DFT results

Within HISS + transition-state theory with a kT/h prefactor, a Si dangling bond (backed by three O) near the interface of SiO2 on Si0.75Ge0.25(110) strained to Si (4.3 Å into the amorphous SiO2 from interface 2, total charge 0, reaction: Si• + HF → Si-F + H) (remark: one path at one site in one model; not checked against measurements) is found to have a lg(kf/s⁻¹), ZPE-corrected, at 125 °C of 4.0, a lg(kf/s⁻¹), ZPE-corrected, at 400 °C of 7.9, a base-10 logarithm of the reverse rate constant (s⁻¹) including zero-point energy at 125 °C of -12.5 and a base-10 logarithm of the reverse rate constant (s⁻¹) including zero-point energy at 400 °C of -1.9.

a •Si≡O_3 centre near the Si(001)/SiO2 interface (model 4) (3.8 Å into the amorphous SiO2 from interface 1, total charge 0, reaction: Si• + H2 → Si-H + H) was studied in r2SCAN+rVV10 + transition-state theory with a kT/h prefactor (remark: one path at one site in one model; the same calculation in HSE06 missed its lab check), where its lg(kf/s⁻¹), ZPE-corrected, at 125 °C equals 9.3 and its lg(kf/s⁻¹), ZPE-corrected, at 400 °C equals 11.0.